Calculated properties

Calculations on monoclinic Mg3Zn3S2Se2Te2 in #5 with PBEsol yield a mean electronic relative permittivity of 6.228 and a long-wavelength refractive index (mean over directions) of 2.495.
Calculations on rhombohedral HgBe3S3Se in #160 (+2% uniaxial deformation along [11-20]) with r2SCAN yield a mean transverse strain of -0.478 %.
Calculations on Mo2PtCu in Pmm2 with PET-OMat-S (machine-learned potential) yield a lowest optical phonon at the zone centre (negative if imaginary) of 85.58 cm⁻¹.
Calculations on tetragonal SrZn3Ga in #107 with HSE06 yield a volume of 20.8 Å³/atom.
With r2SCAN, we obtain for trigonal EuInAlGe2 in #156 an elastic constant C33 of 85.66 GPa, an elastic constant C44 of 33.16 GPa, a largest spin moment on one atom of 6.864 μB, a Poisson's ratio (Hill average) of 0.245, a longitudinal speed of sound in a polycrystal of 4.097 km/s and a transverse speed of sound in a polycrystal of 2.380 km/s.
Calculations on CoAu3 in R-3m with PBEsol+DMFT yield a largest lasting moment of a d shell in the paramagnet of 1.811 μB and a largest instantaneous moment of a d shell of 1.942 μB.
With PBEsol+D3(BJ), we obtain for orthorhombic bismuth trifluoride in #63 (remark: without LO-TO splitting) a highest zone-center phonon frequency of 452 cm-1.
Calculations on rhombohedral tin(II) iodide in #166 with HSE06 yield a theoretical band gap of 2.35 eV. Experiment gives SnI2 (C2/m) a band gap of 2.4 eV.